First-principles data

## Zr4SO3H4Br4 in R3m, #160
r2SCAN+D3(BJ) results
volume per atom: 16 Å^3/atom

## Mo6IrPt in Pm-3, neutral Mo vacancy, 32-atom cell
r2SCAN results
D(E) averaged from about 0.4 eV below to about 0.4 eV above EF: 0.978 states/eV per atom